Simulation summary

r2SCANh gives Tl2HfTeO6 (space group Fm-3m, #225) a calculated Eg^dir of 2.02 eV, a density ρ of 10.10 g cm⁻³ and an energy relative to competing phases of 101 meV per atom.
r2SCAN+U gives NaCo2F6 (space group C2, #5) a heat of formation of -2.43 eV/atom.
r2SCANh gives ilmenite-type ZnSnO3 (space group R-3, #148) a heat of formation of -1.73 eV/atom.
r2SCAN+rVV10 gives TlAl3Te5 (space group Cm, #8) a density ρ of 4.99 g cm⁻³, an energy relative to competing phases of 50 meV per atom and a cohesion energy of 3.39 eV/atom.
r2SCAN predicts that HoThAsSe (space group P4/mmm, #123) (remark: 4f moments left out) has a magnetization M of 0.00 μB per atom.
PBE gives CeSF (space group P4/nmm, #129) a highest magnetic moment on any atom of 0.91 μ_B, a μ0M of 0.21 T, an absolute spin polarisation at the Fermi level of 95 % and a ferromagnetic stabilization energy relative to the lowest competing magnetic order of 7 meV per magnetic atom.
r2SCAN+rVV10 predicts that CsMnVSe3 (space group Cmcm, #63) has a density ρ of 5.03 g cm⁻³, an energy relative to competing phases of 64 meV per atom and a cohesion energy of 4.00 eV/atom.
PBEsol+DMFT at 600 K, paramagnetic gives rutile CoF2 (double counting: following, kelvin: 600) an Eg (DMFT, paramagnetic) of 6.3 eV, a largest persistent on-site moment along one axis in the paramagnetic DMFT solution of 2.9 μ_B and a largest single-axis instantaneous local moment from dynamical mean-field theory of 2.95 μ_B.